Simulation summary

compound, symmetry, case, method, remark, result
indium gallium zinc oxide, R3m, "substitutional N on the O site, ordered model, neutral defect with 1 unpaired electron, O site with 3 Ga and 1 Zn nearest neighbors, defect density 1e20 cm⁻³", PBEsol (partly with r²SCAN force constants) + T-matrix and Boltzmann transport, "the same calculation in r2SCAN missed its lab check; leaves out scattering by the defect's spin or reorientation; the real, disordered material conducts heat much less well", κL ∥ c at 300 K 16.2 W/mK
4H-SiC, P63mc, "Ta on C's site, 4H polytype, quasi-cubic (k) C site, charge +3, Ta relaxed off the site, like an interstitial beside a vacancy, no free-carrier scattering, 1e20 defects/cm³, averaged over directions", r²SCAN + T-matrix and Boltzmann transport, this method missed its lab check on dopants that give free carriers; the defect's scattering is probably a little low, κ_lat at 300 K with the defect modeled as a pure force-constant perturbation 167 W/mK